[DFT-r2SCAN] W-site Be in amorphous W36Si14N50, site-averaged (remark: not checked against measurements; a learned potential made the glass; some hops differ from the host atom's; sites were chosen for an easy hop of the host's atom): dopant–vacancy pair binding energy, adjacent W vacancy, positive if attractive = 0.40 eV
[BEEF-vdW on rev-vdW-DF2 geometries] H-terminated Ge(100)-(2×1) (one H per dimer atom), ordered monolayer of the alkene C8H3F5 (Ge-H* + R-CH=CH2 → Ge-CH2CH2R*, R = pentafluorophenyl), 3.13 molecules/nm², 2 per cell (remark: this kind of calculation missed its lab check; such changes were mostly too negative): work function change upon coating (vacuum level shift, no band bending) = 0.60 eV